WGe2 [I4/mmm] by r2SCAN → formation enthalpy 0.13 eV atom⁻¹
tetragonal Hf2Nb3C2 [I4/mmm, no. 139] by r2SCAN → formation enthalpy -0.57 eV atom⁻¹
monoclinic KCu2Rh6O12 [C2/m, no. 12] by r2SCAN → formation enthalpy -0.90 eV atom⁻¹
Cs2Li3CuTe3 [C2/m] by HSE06+D3 → formation enthalpy -1.03 eV atom⁻¹
Ni2O3 [R-3] by r2SCAN → formation enthalpy -1.09 eV atom⁻¹; vs lab value: Ni2O3 (phase not stated): formation enthalpy -489.5 kJ/mol
orthorhombic NaAlZr2N4 [Cmcm, no. 63] by r2SCAN+rVV10 → formation enthalpy -1.53 eV atom⁻¹
cubic Fe22GaB6 [F-43m, no. 216] by r2SCAN → formation enthalpy -0.12 eV atom⁻¹
monoclinic ZnAlPS [Cc, no. 9] by r2SCAN → formation enthalpy -0.85 eV atom⁻¹
tetragonal Ba2PtO2 [I4/mmm, no. 139] by r2SCAN → formation enthalpy -2.18 eV atom⁻¹
orthorhombic CoNi9 [Cmcm, no. 63] by r2SCAN → formation enthalpy 0.03 eV atom⁻¹
orthorhombic K2SiAs2 [Ibam, no. 72] by r2SCAN+rVV10 → formation enthalpy -0.58 eV atom⁻¹
orthorhombic magnesium silicon arsenide [Pmc21, no. 26] by r2SCAN → formation enthalpy -0.37 eV atom⁻¹